{"compound": "the gas-phase ligand exchange WH2Cl3 + BH3 → WH3Cl2 + BH2Cl", "method": "ωB97X-D3(BJ)", "B-H distance (reacting bond in the second reactant) [Å]": 1.20, "B-H Mayer bond order (reacting bond in the second reactant)": 0.98, "Hirshfeld charge on the B in the second reactant [e]": 0.18}